First-principles data

formula, space group, case, functional, remark, result
MgSc2Hf, P4/mmm, -, HSE06, doubtful: it includes the strain energy of another functional's geometry, E_f -0.04 eV atom⁻¹
intermetallic CoPt, "P-3m1, #164", -, EAM (force field), -, compression modulus 230 GPa
1T-HfTe2, P-3m1, "Sr substituting for Hf, 1 in 9", r²SCAN+D3(BJ), -, unit-cell parameter a 4.038 Å; lattice parameter c 6.694 Å; mean dopant-site bond length (CN = 6) 3.150 Å; change in average atomic volume 2.177 %
MgHfZrZn, P4mm, "(110) surface, 6.5 Å film", r²SCAN, -, work function 3.67 eV
SrIr4Ga2Ge4 (strontium iridium gallium germanide), "I-42m, #121", -, r²SCAN, -, E_f -0.56 eV atom⁻¹
LaTiSb2 (lanthanum titanium antimonide), "P4/nmm, #129", -, HSE06, -, DOS near EF (about ±0.4 eV) 0.499 states/eV per atom
Al2B2N3As, "Cm, #8", "(010) surface plane, 5.3 Å film", PBEsol, -, ionization potential 5.25 eV
LaZrPd2Sb2, P-3m1, -, r²SCAN+SOC, -, E_f -1.02 eV atom⁻¹
intermetallic V2Ir9Zn, "P4/mmm, #123", "Ga_Zn, 1 in 4", PBEsol, -, DOS near EF (about ±0.4 eV) 0.756 states/eV per atom
Mg6Pt5Ag, P2/m, -, PET-OMAD-S (machine-learned potential), without LO-TO splitting, maximum zone-center phonon frequency (no LO-TO splitting) 352 cm⁻¹
Sc4Ge3 (scandium germanide), "I-43d, #220", -, r²SCAN, "doubtful: the average over energy may be far from the value at the Fermi level itself, and can even change the other way", DOS near EF (about ±0.4 eV) 0.482 states/eV per atom
Ni8P (nickel phosphide), "I4/mmm, #139", -, PBEsol, -, atomic volume 10.3 Å³/atom
intermetallic IrCo11, "P-6m2, #187", -, PBEsol+DMFT, -, largest paramagnetic-state d-shell local moment at long times 0.735 μ_B; largest instantaneous d-shell moment m_inst 1.612 μ_B
Ti3NbRu4, P4/mmm, -, TM, -, DOS near EF (about ±0.4 eV) 0.571 states/eV per atom
Hf3ZrCo4Ni4In4, P-43m, -, r²SCAN+rVV10, -, net magnetic moment μ 0.49 μ_B/atom
intermetallic Nb2Mo5W, "Immm, #71", -, MACE-MPA-0 (machine-learned potential), -, E_f -0.07 eV atom⁻¹
D022 NbAl3, I4/mmm, "As substituting for Al (site 1 of 2), 1 in 27", SCAN+rVV10, -, DOS near EF (about ±0.4 eV) 0.219 states/eV per atom
Ti5In6, Immm, "neutral Ti vacancy (site 2 of 3), 33-atom cell", HISS, -, DOS near EF (about ±0.4 eV) 0.437 states/eV per atom
Ta3TiVC5, R3m, "neutral V-on-Ti antisite, 40-atom cell", HISS, -, DOS near EF (about ±0.4 eV) 0.253 states/eV per atom
Y2Pd6B (yttrium palladium boride), "Fm-3m, #225", -, r²SCAN, -, unit-cell parameter a 8.353 Å
La2TaN3O, "Immm, #71", -, r²SCAN, -, directional harmonic mean hole mass ⟨1/mh*⟩⁻¹ 0.403 m₀
CeIrAlH2 (cerium iridium aluminum hydride), "P6_3/mmc, #194", "F_H, 1 in 12", PBEsol, -, substitution energy -2.28 eV
intermetallic Zr4ZnIn, "C2/m, #12", -, r²SCAN, -, atomic volume 21.4 Å³/atom
Mg2Sn2P3As, "C2, #5", "Ag_Mg, 1 in 12", HSE06, -, theoretical largest eigenvalue gap in the neighborhood of the Fermi level 1.583 eV; theoretical occupied-unoccupied gap 0.000 eV
Ba3Ti2InO9, P-3m1, "neutral Ba vacancy (site 1 of 2), 30-atom cell", r²SCAN, -, average nearest-neighbor outward relaxation at the defect site 0.011 Å; maximum atomic displacement in the host lattice 0.129 Å
NiAu, P4/nmm, "(001) surface, 13.9 Å film", MACE-MPA-0 (machine-learned potential), -, surface energy 0.96 J m⁻²
intermetallic TaMo, "Pmmm, #47", -, HSE06, -, DOS near EF (about ±0.2 eV) 0.544 states/eV per atom
intermetallic LaY2Sc2, "P4/mbm, #127", "(101) surface plane, 11.5 Å film", vdW-DF3-opt1, -, DOS near EF (about ±0.2 eV) 1.756 states/eV per atom
rutile MoO2, P42/mnm, -, SCAN+rVV10, -, net magnetic moment μ 0.67 μ_B/atom
Ag3Zn6GaB2O12, "I222, #23", -, PBEsol, -, atomic volume 11.1 Å³/atom
CoNi2Pd4Sb, P4/mmm, -, PBEsol+DMFT, -, theoretical energy gap 0.00 eV
molybdenum(VI) dichloride dioxide (MoO2Cl2), "Pmc2_1, #26", -, HSE06, -, theoretical Eg (direct) 3.269 eV